DFT results

LAK on r2SCAN geometries predicts that a Ga atom (bonded to 4 O; 3.78 Å from the defect) at interstitial H (charge -1; as a hydroxyl; nearest metals Ga at 2.3 Å, Ga at 2.5 Å, In at 2.7 Å, In at 2.9 Å and Ga at 2.9 Å) in amorphous InGaZnO4 quenched at 3 K/ps (remark: such values missed their lab check; a learned potential made the glass; it may ionize in a larger cell; metals trap two of the electrons, and in HSE06 such forms are almost never as stable as charge +1; includes a lasting rearrangement of the glass) has a quadrupole coupling C_Q of ⁷¹Ga of 22.7 MHz.